Calculations on largely disordered NiZr deposited on a-Al2O3, with 7 O/nm² at the interface with r2SCAN meta-GGA (remark: a learned potential made the glass) yield a workfunction of the detached gate metal of 3.715 eV. With r2SCAN meta-GGA, we obtain for Sc3Os deposited on a-ZrO2 (remark: a learned potential made the glass) a workfunction of the detached gate metal of 3.094 eV and a work of separation with slabs frozen at the interface geometry of 4.196 J/m².